AgScTe2 (space group I-42d, no. 122) was studied in hybrid DFT (HSE06), where its magnetic moment equals 0.00 μB/atom.